First-principles data

Compound; System; Theory; Remark; Result
rutile TiO2 with 1 Mg for Ti and 1 interstitial Mg in 8 formula units; lowest arrangement found, stress-free, space group P1, the ideal rutile cell's axes a ≤ b, single domain at 0 K and fixed strain; r2SCAN+rVV10 with PBEsol's Born charges and ε∞; "this method missed its lab check; undoped rutile TiO2 comes out much too soft"; "avg. static dielectric constant κ 40.8; zero-frequency relative permittivity along a 29.7; static κ along the b axis 31.3; static dielectric constant along c 61.5"
polar orthorhombic (Pca21) Hf0.5Zr0.5O2 with Al on 6.25% of the cation sites and compensating vacancies on 1.56% of the O sites; (111) film at 0% biaxial strain, one quasi-random Hf15Zr15Al2O63 cell; LDA; not checked against measurements; "average clamped static dielectric constant 25.1; static dielectric constant perpendicular to the film plane at constant strain 26.7; mean electronic dielectric constant 5.22; static dielectric constant for E ∥ a (long axis), clamped cell 20.5; clamped static relative permittivity along b 25.5; static dielectric constant along the polar c axis at fixed strain 29.3"